Compound & Symmetry & System & Functional & Remark & ²⁹Si Fermi contact term [MHz] & ²⁹Si dipolar hyperfine coupling T (A∥ = a$_{iso}$ + 2T) [MHz] \\
\hline
4H-SiC & - & C$_\text{i}$-S$_\text{C}$ associate, 4H polytype, charge +1, spin 1/2, on the hexagonal site of C, about C1 symmetry, nucleus: Si with 4 C at 1.86 to 1.89 Å, 2.25 Å from the atom with the most spin & DD-PBE0 on HSE06 geometries & the isotropic part lacks core polarization & -28.0 & -2.01 \\
diamond cubic Si & Fd$\bar{3}$m & S$_\text{Si}$-Au$_\text{Si}$ associate, charge +1, spin 1, about C3v symmetry, nucleus: Si with 3 Si at 2.33 to 2.34 Å and 1 Au at 2.40 Å, 2.4 Å from the atom with the most spin, mean of 3 alike & HSE06 & the ground state is unsure; the isotropic part lacks core polarization & -49.8 & -15.4 \\